{"formula": "hydroxylated α-cristobalite SiO2(101) (single silanols, 4.9 OH/nm²)", "case": "band of the scissor of CH2 bonded to C and N (mixed with the antisymmetric deformation of CH3 bonded to C; 2 modes per cell) at the reacting site after the step O-H* + SiMe3(NEt2) → O-SiMe2(NEt2)* + CH4, simulation cell of 1.6 nm²", "xc": "r2SCAN+rVV10", "remark": "such values missed their lab check in r2SCAN+rVV10; the product may have lower forms", "lowest harmonic normal-mode frequency within the band [cm⁻¹]": 1501, "max. harmonic freq. in the band [cm⁻¹]": 1509}